Calculated properties

Formula & Space group & Theory & Result & measured \\
\hline
tetragonal AgBrCl & #139 & r²SCAN+rVV10 & density ρ 4.74 g cm⁻³; energy relative to competing phases 103 meV atom⁻¹; cohesive energy (E$_{coh}$) 2.35 eV/atom & - \\
monoclinic O$_{4}$Se$_{2}$Zn & #14 & r²SCAN+rVV10 & density ρ 5.10 g cm⁻³; energy relative to competing phases 99 meV atom⁻¹; cohesive energy (E$_{coh}$) 3.59 eV/atom & - \\
tetragonal magnesium indium telluride (MgIn$_{2}$Te$_{4}$) & #82 & DFT (r2SCAN) & density ρ 5.01 g cm⁻³; energy relative to competing phases -11 meV atom⁻¹; cohesive energy (E$_{coh}$) 2.87 eV/atom & MgIn2Te4 (β-Cu2HgI4 type, I-42m): density = 5.39 g/cm³ \\
rhombohedral aluminum oxide hydroxide (AlO(OH)) & #160 & r²SCAN+D4 & density ρ 3.20 g cm⁻³; energy relative to competing phases 26 meV atom⁻¹ & AlO(OH) (diaspore, Pnma): density = 3.4 g/cm³ \\